First-principles data

orthorhombic HgPb2S3 (No. 71) was studied in DFT (LDA), where its lowest optical phonon at the zone centre (negative if imaginary) equals -26.04 cm⁻¹.
tetragonal C2HfTa (No. 123) was studied in PET-MAD-S 1.6 (machine-learned potential), where its lowest optical phonon at the zone centre (negative if imaginary) equals 125.8 cm⁻¹.
Within DFT (PBEsol), CaF2 (Fm-3m) (+1% biaxial strain in the (001) plane) is found to have a lowest optical phonon at the zone centre (negative if imaginary) of 243.7 cm⁻¹.
monoclinic In2SSe (No. 11) was studied in PBE+D3(BJ), where its lowest optical phonon at the zone centre (negative if imaginary) equals 33.19 cm⁻¹.